With ωB97X-D3(BJ), we obtain for the gas-phase reaction Hf(MeCp)2(CH3)2 + Si(OH)(CH3)(OSiH3)2 → Hf(OSi(CH3)(OSiH3)2)(MeCp)(CH3)2 + MeCpH (second reactant: a molecular model of a silanol beside a methyl; surface modeled: a low-k organosilicate; MeCpH: 1-methylcyclopentadiene) a ΔS‡(298 K, 1 bar) relative to separated reactants on the singlet surface of -219.2 J/(mol K) and a ΔZPVE from the separated reactants to the singlet TS of -10.1 kJ mol⁻¹.
With ωB97X-D3(BJ), we obtain for the exchange reaction W(CH₃)₆(g) + GeH₄(g) → WH(CH₃)₅(g) + GeH₃CH₃(g) a ΔS‡(298 K, 1 bar) relative to separated reactants on the singlet surface of -181.8 J/(mol K) and a ΔZPVE from the separated reactants to the singlet TS of 18.8 kJ mol⁻¹.
With ωB97X-D3(BJ), we obtain for the gas-phase protolysis ZrCl2I2 + HI → ZrClI3 + HCl a ΔS‡(298 K, 1 bar) relative to separated reactants on the singlet surface of -148.3 J/(mol K) and a ΔZPVE from the separated reactants to the singlet TS of -3.0 kJ mol⁻¹.
With ωB97X-D3(BJ) (ωB97X-V for some structures), we obtain for the gas-phase abstraction Ru(CH2CHCHCH2)(PhEt) + O → Ru(cyclo[C(CHCH3)CHCHCHCHCH])(CH2CHCHCH2) + OH (PhEt: ethylbenzene) a ΔS_act at 298 K and 1 bar (triplet PES, separated reactants as reference) of -108.3 J/(mol K) and a zero-point vibrational energy (ZPVE) contribution to the enthalpy of activation from the isolated reactants on the triplet surface of -16.1 kJ mol⁻¹.
Calculations on the exchange reaction WCl₆(g) + GeH₄(g) → WHCl₅(g) + GeH₃Cl(g) with ωB97X-D3(BJ) yield a ΔS‡(298 K, 1 bar) relative to separated reactants on the singlet surface of -129.6 J/(mol K) and a ΔZPVE from the separated reactants to the singlet TS of 7.7 kJ mol⁻¹.
Calculations on the gas-phase protolysis SiHCl3 + CH3SH → SiHCl2SCH3 + HCl with ωB97X-D3(BJ) yield a ΔS‡(298 K, 1 bar) relative to separated reactants on the singlet surface of -161.4 J/(mol K) and a ΔZPVE from the separated reactants to the singlet TS of -1.7 kJ mol⁻¹.
With ωB97X-D3(BJ), we obtain for the gas-phase ligand exchange VOCl3 + SiH(CH3)3 → VH(O)Cl2 + SiCl(CH3)3 a ΔS‡(298 K, 1 bar) relative to separated reactants on the singlet surface of -169.8 J/(mol K) and a ΔZPVE from the separated reactants to the singlet TS of 3.5 kJ mol⁻¹.
With ωB97X-D3(BJ), we obtain for the protonolysis reaction Ni(CH₂CHCH₂)₂(g) + PH₃(g) → Ni(CH₂CHCH₂)(PH₂)(g) + CH₃CHCH₂(g) a ΔS‡(298 K, 1 bar) relative to separated reactants on the singlet surface of -142.1 J/(mol K) and a ΔZPVE from the separated reactants to the singlet TS of 2.5 kJ mol⁻¹.